DFT-r2SCAN run on MgRu16Zn2Al in C2/m, no spin finished: volume = 13.8 A^3/atom